At the r2SCAN+rVV10 level, CrSeCl [Pmma, No. 51] shows a calculated energy band gap of 0.38 eV. At the r2SCAN level, Cs$_3$Sn$_2$Br$_9$ (cesium tin bromide) [P3m1, No. 156] shows an E$_{form}$ of -1.41 eV per atom. According to r2SCAN+rVV10, GeSb$_4$Te$_4$ [P$\bar{3}$m1, No. 164] has an E$_{form}$ of -0.07 eV per atom. According to HSE06, BaNH [I4mm, No. 107] has a calculated energy band gap of 2.71 eV.